First-principles data

rigid-ion Morse (force field) run on BaSrTi2O6 (I4mm), +1.5% shear strain between [001] and [100] (remark: doubtful) finished: energy relative to the unstrained cell = 1.124 meV/atom, shear stress = 1.926 GPa
MACE-MPA-0 (machine-learned potential) run on HfSSe, two-dimensional structure, +1.6% biaxial strain in its plane finished: energy relative to the unstrained cell = 5.020 meV/atom, mean in-plane stress, positive in tension = 1.215 N/m
LDA run on ordered Mg0.5Zn0.5O (P-4m2, no. 115), -1% biaxial strain in the (001) plane finished: energy relative to the unstrained cell = 0.795 meV/atom, mean in-plane stress, positive in tension = -1.037 GPa
PBEsol run on ordered TiSi0.5Ge0.5 (Pmmm, no. 47), +3% biaxial strain in the (001) plane (remark: doubtful) finished: energy relative to the unstrained cell = 15.83 meV/atom
PET-OMAD-S (machine-learned potential) run on Sc2InN3 (Immm, no. 71), -2.4% biaxial strain in the (001) plane finished: energy relative to the unstrained cell = 17.85 meV/atom, mean in-plane stress, positive in tension = -10.62 GPa
PET-MAD-S 1.6 (machine-learned potential) run on Sc5Al2N7 (R-3m, no. 166), +2% uniaxial strain along [0001], other dimensions held finished: energy relative to the unstrained cell = 5.962 meV/atom, uniaxial stress, positive in tension = 9.179 GPa
r2SCAN run on rock salt lanthanum mononitride, +2% biaxial strain in the (001) plane finished: energy relative to the unstrained cell = 10.09 meV/atom, mean in-plane stress, positive in tension = 4.261 GPa
GFN1-xTB (tight binding) run on titanium(IV) oxide (anatase), +0.5% uniaxial strain along [110] finished: energy relative to the unstrained cell = 0.149 meV/atom, uniaxial stress, positive in tension = 0.938 GPa